DFT results

## a-InGaZnO₄ at a low density of 5.24 g/cm³, Ga atom (bonded to 4 O at 1.81 to 1.92 Å), pristine, quenched model 3
HSE06 on r2SCAN geometries results
remark: such values missed their lab check; a learned potential made the glass
⁷¹Ga quadrupole coupling constant (C_Q): 26.7 MHz